Calculated properties

## subsurface Si interstitial in W(100), 1.2 Si atoms/nm², lowest-energy site 2.15–4.3 Å below the surface
rev-vdW-DF2 results
remark: metastable, as a structure with a displaced host atom lies over 1 eV lower
Si vib. freq. (fixed host, min. of 3 modes): 415 cm⁻¹
median of the three silicon vibration frequencies in the rigid-lattice approximation: 425 cm⁻¹
ν_max(Si) (highest of 3 modes, fixed host): 676 cm⁻¹